Calculated properties

compound	space group	case	method	remark	result
the reaction H2* → 2 H* on Al-terminated θ-CuAl2(001) precovered with 2.7 (Cp) per nm²	-	1.83 nm² cell	optB88-vdW//rev-vdW-DF2	not checked against measurements	reaction energy (each species adsorbed separately) 0.03 eV
gas-phase reaction BiHCl2 → BiCl2 + H	-	-	PBE0-D3(BJ)	not checked against measurements	bond dissociation enthalpy at 298 K 215.4 kJ/mol; reaction entropy at 298 K and 1 bar 110 J/(mol K)
Zn at the Rh/TiN coincidence phase boundary with (111) planes facing each other and Ti-terminated TiN	-	area per solute 1.00 nm², supercell with 16:13 surface cells, rotation angle 13.9°, in-plane strains in TiN of -0.4% and -0.4%	RPBE	the same calculation in r2SCAN missed its lab check; an idealized interface, with no sites tried inside the TiN; the conductor would break within itself first	Rice-Wang change in the work of separation per solute atom (negative if embrittling) (solute on the Rh fracture surface) -0.45 eV
PH2(SH)⁺ → H⁺ + PH(SH) in the gas phase	-	-	ωB97M-V//ωB97X-D3(BJ)	not checked against measurements	dissociation energy at 0 K 7.58 eV
polar orthorhombic (Pca21) ZrO2	-	(001) film at -3% biaxial strain, uniform polarization reversal with oxygen crossing the cation planes, through Pbcm	PBEsol	the same calculation in r2SCAN+rVV10 missed its lab check; real films switch at far lower fields	intrinsic coercive field from the path's steepest slope (forward) 13.9 MV/cm; intrinsic coercive field from the path's steepest slope (backward) 13.9 MV/cm
solid SiH3I	-	molecular crystal, space group P21/c, 4 formula units per primitive cell	rev-vdW-DF2	this method missed its lab check on differences between like compounds; melting and decomposition are ignored; this functional's sublimation energies depend on the pseudopotentials	log10 of the vapor pressure in Pa (-100 °C) -0.5; log10 of the vapor pressure in Pa (-50 °C) 2.5; log10 of the vapor pressure in Pa (0 °C) 4.4; log10 of the vapor pressure in Pa (25 °C) 5.1; sublimation temperature at a vapor pressure of 1 Torr 215 K
(111) surface of silicon with one H atop every top-layer Si atom	-	etch step (*Si)GeF3 + HF(g) + H2O(g) → *SiH + GeF4(g) + H2O(g) (HF breaking the last Ge-Si back bond, with H2O as the proton's relay), lateral cell area of 1.15 nm²	HSE06-D3(BJ)//r2SCAN+rVV10	not checked against measurements	co-adsorption energy of both molecules before reaction (negative if bound) -0.87 eV; reaction energy (from the separated reactants to the separated products) 0.54 eV; reaction energy (from the separated reactants to the adsorbed products, before desorption) -0.15 eV; desorption energy of both gaseous products 0.69 eV
Ir	Fm-3m	under a constant hydrostatic pressure of 8 GPa, in tension along [100], other stresses relaxed, stress and strain counted from the hydrostatic state	r2SCAN	not checked against measurements; in r2SCAN an instability sets in before the peak	ideal tensile strength (first peak of the true stress) 57.2 GPa; engineering tensile strain at the peak stress 25 %
clean (0001) surface of cobalt	-	reaction Hf(NMe2)4 → Hf(NMe2)3* + NMe2* (Hf(NMe2)4 = tetrakis(dimethylamido)hafnium) at a full inhibitor layer of 3-hexyne (bound by hexyne → C6H9* + ½ H2; 3.4 per nm²), less one molecule per cell,, lateral cell area: 1.47 nm²	rev-vdW-DF2//r2SCAN+rVV10	not checked against measurements	reaction energy (from the separated reactants to the adsorbed products) 0.77 eV
amorphous InGaZnO4 generated with a cooling rate of 3 K/ps	-	metal with a share of the trapped electrons at an O vacancy holding one H (charge -1; with two electrons trapped on metals)	HSE06 ΔSCF on r2SCAN geometries	not checked against measurements; a learned potential made the glass; without the cell's charged background, about 0.2 eV higher per unit of positive charge; most sites may ionize in a larger cell; most sites are probably less stable than at charge +1	core-level Zn 2p binding-energy shift (relative to its element's mean in the defect-free film, mean over 6 sites where that is Zn) -0.20 eV; core-level Zn 2p binding-energy shift (relative to its element's mean in the defect-free film, lowest of 6 sites where that is Zn) -0.49 eV; core-level Zn 2p binding-energy shift (relative to its element's mean in the defect-free film, highest of 6 sites where that is Zn) 0.03 eV
a-In-Zn-O (cation ratio In:Zn = 1:3)	-	O atom (bonded to 1 In and 3 Zn at 1.95 to 2.19 Å), no defects, quench #1	HSE06 on r2SCAN geometries	such values missed their lab check; a learned potential made the glass	quadrupole coupling C_Q of ¹⁷O 3.27 MHz
NiAl	Pm-3m	free-standing 0.72 nm thick (100) film, 5 atomic layers, both faces Al-terminated, 300 K, current along [010]	PBEsol on rescaled r2SCAN geometries	not checked against measurements; a slightly lower magnetic state may exist	ballistic conductance per width (Fermi level shifted by -0.2 eV) 9.22 G₀/nm; ballistic conductance per width (Fermi level shifted by -0.1 eV) 10.3 G₀/nm; ballistic conductance per width (Fermi level shifted by +0.1 eV) 12.5 G₀/nm; ballistic conductance per width (Fermi level shifted by +0.2 eV) 12.7 G₀/nm
cyclo[CCHCHCHCHCH]* + * → cyclo[CCCHCHCHCH]* + H* over Ru(10-15)	-	-	optB88-vdW//rev-vdW-DF2	the same calculation in rev-vdW-DF2 missed its lab check	activation barrier from the adsorbed reactant 0.82 eV
β-Ga2O3 (C2/m) containing Hf_Ga defects at 9.5×10²⁰ cm⁻³ (2.5% of all Ga sites)	-	uncharged dopants in a regular array, each next to 6 oxygen atoms, r2SCAN lattice as before doping, SOC ignored	r2SCAN	the same calculation in HSE06 missed its lab check	Fermi level above the valence band edge 4.052 eV; rise of the absorption edge 1.094 eV; optical effective mass of the electrons 0.433 m_e; unscreened plasma energy 1.74 eV
MoO2F2 on Mo(110) with 23.2 preadsorbed B atoms per nm²	-	simulation cell of 1.12 nm² in the surface plane	r2SCAN+rVV10//rev-vdW-DF2	the same calculation in rev-vdW-DF2 missed its lab check on clean surfaces; it may split as it lands; it binds differently on the clean surface	change in adsorption energy from the clean surface (positive if weaker) 4.07 eV
diethylzinc on clean Al(111)	-	intact molecule, surface coverage 0.91 nm^-2	rev-vdW-DF2	at best metastable, as a reacted form is lower in r2SCAN+rVV10	shortest bond from adsorbate Zn to surface Al 2.62 Å